{"compound": "B2 AlNi", "system": "Ga substitutional on Al (GaAl), 12.5% Ga doping", "method": "SCAN", "density of states within about 0.4 eV of the Fermi level [states/eV per atom]": 0.433}
{"compound": "Zn3Ag", "space_group": "Imm2", "method": "PBEsol", "volume [Å³/atom]": 14.6}
{"compound": "ordered Hf₀.₅Ti₀.₅O₂", "space_group": "Pmc2₁", "system": "(110) surface plane, film thickness 3.6 Å", "method": "PBEsol", "surface energy [J/m2]": 0.46}
{"compound": "GaBiIn₂O₆", "space_group": "R3", "method": "PBE", "hole mass (harmonic mean over directions) [m_e]": 2.145, "energy of mixing from In3GaO6 and Bi3GaO6 in the R3 structure [meV/atom]": 1.884}